DFT results

Crystal & Symmetry & System & Method & Result \\
\hline
La₂ZnPtO₆ (010) surface & #14 & d_slab = 11.4 Å & r²SCAN & average distance from each atom to its closest neighbor 2.076 Å; distance between the top and bottom atomic planes of the slab 10.48 Å; minimum nearest-neighbour distance 1.947 Å \\
La₂Cu₂O₅ (010) surface & #55 & d_slab = 15.6 Å & r²SCAN & average distance from each atom to its closest neighbor 2.024 Å; distance between the top and bottom atomic planes of the slab 14.72 Å; minimum nearest-neighbour distance 1.892 Å \\
MgIrZn & - & slab model of the (110) surface, about 9 Å thick, with cadmium in place of the outermost magnesium & GGA-PBEsol & average distance from each atom to its closest neighbor 2.564 Å; thickness between the outermost atoms 7.122 Å; separation between a replacement atom and the closest atom in the rest of the thin film 2.747 Å \\
InAl₄As₃Sb₂ (100) surface & #44 & d_slab = 8.4 Å & HSE & average distance from each atom to its closest neighbor 2.528 Å; distance between the top and bottom atomic planes of the slab 7.198 Å; minimum nearest-neighbour distance 2.427 Å \\
Sr₆AlSb₂ (101̄0) surface & #189 & d_slab = 22.4 Å & GGA-PBEsol & average distance from each atom to its closest neighbor 3.332 Å; distance between the top and bottom atomic planes of the slab 21.07 Å; minimum nearest-neighbour distance 3.190 Å \\
LaPtAlSi₂ (100) surface & #107 & d_slab = 13.0 Å & r²SCAN & average distance from each atom to its closest neighbor 2.590 Å; distance between the top and bottom atomic planes of the slab 11.14 Å; minimum nearest-neighbour distance 2.331 Å \\
Cu₂SnCl₆ & #146 & 2D sheet, 1L & HSE06+D3 & average distance from each atom to its closest neighbor 2.277 Å; thickness between the outermost atoms 2.912 Å; a-axis length 6.421 Å \\
ordered InP₀.₂As₀.₈ (010) surface & #44 & d_slab = 10.7 Å & HSE & average distance from each atom to its closest neighbor 2.599 Å; distance between the top and bottom atomic planes of the slab 9.026 Å; minimum nearest-neighbour distance 2.593 Å \\
calcium nitride fluoride (Ca₂NF) & #227 & (001) slab, d_slab = 9.9 Å & HSE & average distance from each atom to its closest neighbor 2.391 Å; distance between the top and bottom atomic planes of the slab 7.522 Å; minimum nearest-neighbour distance 2.317 Å \\
HfZrBi (110) surface & #107 & d_slab = 10.6 Å & r²SCAN & average distance from each atom to its closest neighbor 3.005 Å; distance between the top and bottom atomic planes of the slab 8.655 Å; minimum nearest-neighbour distance 2.959 Å \\
LaAuAs (112̄0) surface & #156 & d_slab = 11.0 Å & GGA-PBEsol & average distance from each atom to its closest neighbor 2.755 Å; distance between the top and bottom atomic planes of the slab 9.515 Å; minimum nearest-neighbour distance 2.461 Å \\
MnFe₈ (110) surface & #139 & d_slab = 11.8 Å & GGA-PBEsol & average distance from each atom to its closest neighbor 2.390 Å; distance between the top and bottom atomic planes of the slab 9.820 Å; minimum nearest-neighbour distance 2.348 Å \\